Simulation summary

| Compound | Space group | System | Theory | Remark | Work function Φ [eV] |
|---|---|---|---|---|---|
| InTi<sub>2</sub>N(11-20) surface | R-3m | 4.6 Å film | DFT-PBEsol | - | 3.75 |
| Zn<sub>2</sub>PdNb(110) surface | P4/mmm | 4.1 Å film | DFT-PBEsol | - | 4.47 |
| Ga<sub>2</sub>Au<sub>2</sub>MgSr(10-10) surface | P-3m1 | 11.6 Å film | DFT (LDA) | - | 4.32 |
| In<sub>3</sub>Hf<sub>5</sub> | - | slab cut parallel to the (110) plane, about 11 Å thick ({100} on the underlying cubic axes), with Sn for the outermost In | hybrid DFT (HSE06) | - | 4.01 |
| Fe7Co2 | P-3m1 | (0001) surface, 21.8 Å film | hybrid DFT (HSE06) | doubtful: the cells may be in different spin or electronic states, so their differences needn't come from the stated change | 3.54 |
| Ir<sub>5</sub>Sc<sub>4</sub>Y(110) surface | P4/mmm | 9.1 Å film | DFT (r2SCAN) | - | 4.06 |
| Al<sub>12</sub>Cr(001) surface | Im-3 | 7.5 Å film | LDA+SOC | - | 4.20 |
| InAg<sub>2</sub>Au<sub>3</sub>(11-20) surface | P-6m2 | 7.4 Å film | DFT (r2SCAN) | - | 4.49 |
| Al<sub>3</sub>Ag<sub>8</sub>(001) surface | C2/m | 10.1 Å film | DFT (r2SCAN) | - | 4.19 |
| Zn<sub>5</sub>Ag<sub>2</sub>Rh(100) surface | I4/mmm | 5.9 Å film | DFT (r2SCAN) | - | 4.35 |
| ordered Sn<sub>0.5</sub>Ge<sub>0.5</sub>Te(100) surface | Fdd2 | 6.5 Å film | DFT (r2SCAN) | doubtful | 4.66 |
| Cu<sub>3</sub>Ni(001) surface | Pmmn | 8.6 Å film | HSE12s | - | 4.62 |